DD-PBE0 gives a substitutional fluorine impurity (F_O) in an amorphous oxide of Ga and Zn in the atomic ratio 1:2 (at an O site originally bonded to Ga at 1.89 Å, Zn at 1.96 Å, Zn at 2.01 Å, Zn at 2.02 Å) (remark: a learned potential made the glass; not checked against measurements; one site in one model; the ion has left its site, so it's more like an interstitial near a neutral vacancy) a charge-state transition level (+/-) under the CBM of -0.01 eV. ωB97M-V//ωB97X-D3(BJ) gives the gas-phase dissociative ionization e⁻ + ZrCl2(OMe) → ZrCl2 + OCH3⁺ (rearranged) + 2 e⁻ (remark: not checked against measurements) an E$_{th}$ (thermochemical, 0 K) of 12.41 eV. HSE06+rVV10 on r2SCAN+rVV10 geometries predicts that one Hf atom on free-standing monolayer 1H-MoS2 with a vacancy of one Mo and all its six S neighbours (where it lands, in a periodic sheet of 74 atoms) has a highest occupied eigenvalue aligned to the electrostatic vacuum potential on the atom's side of -6.08 eV and a lowest unoccupied molecular orbital (LUMO) energy with respect to the vacuum on the atom's side of the sheet of -5.53 eV. r2SCAN-D4//ωB97X-D3(BJ) predicts that the product complex (PC) for the ligand exchange Al(C$_{2}$H$_{5}$)$_{3}$(g) + AlH$_{3}$(g) → AlH(C$_{2}$H$_{5}$)$_{2}$(g) + AlH$_{2}$(C$_{2}$H$_{5}$)(g) (singlet) (remark: not checked against measurements) has a ΔH(298 K) relative to separated reactants of -154.0 kJ mol⁻¹. ωB97M-V//ωB97X-D3(BJ) predicts that the electron-induced loss of a singly charged hydrogen cation from gas-phase SiH(NH$_{2}$)$_{2}$ leaving neutral Si(NH$_{2}$)$_{2}$ and 2 free electrons (remark: not checked against measurements) has an E$_{th}$ (thermochemical, 0 K) of 15.02 eV. DD-PBE0 + transition-state theory with r2SCAN prefactors predicts that O vacancy in amorphous In–Ga–O with a cation ratio In:Ga of 3:1 (mean over samples) (remark: a learned potential made the glass; not checked against measurements) has an Arrhenius E$_{a}$ of defect diffusivity D, charge +2, 100–400 °C of 1.43 eV. LAK on r2SCAN geometries predicts that an H atom (neighbours Ga at 1.61 Å (which has 3 O), Zn at 1.77 Å (3 O); nearest O at 2.62 and 2.76 Å) at an O vacancy holding one H (charge +1; as H on metal; the missing O was bonded to 2 Ga and 1 Zn; nearest metals Ga at 1.8 Å, Zn at 2.0 Å, Ga at 2.8 Å, In at 2.9 Å and In at 3.4 Å) in InGaZnO$_{4}$ in the amorphous state (remark: such values missed their lab check, which had only other elements; a learned potential made the glass; includes a lasting rearrangement of the glass) has a NQCC C_Q for ²H of 0.075 MHz and a quadrupolar asymmetry of 0.33. HSE06 + transition-state theory with r2SCAN prefactors predicts that an interstitial H2 molecule in amorphous Ga2O3 (mean over sites beside voids) (remark: a learned potential made the glass; not checked against measurements) has a log10 of the lowest-barrier reaction rate (per second) from H$_{2}$ to metal-bound H and hydroxyl at 100 °C in charge state 0 of 0.2, a log10 of the lowest-barrier reaction rate (per second) from H$_{2}$ to metal-bound H and hydroxyl at 250 °C in charge state 0 of 3.5 and a log10 of the lowest-barrier reaction rate (per second) from H$_{2}$ to metal-bound H and hydroxyl at 400 °C in charge state 0 of 5.4.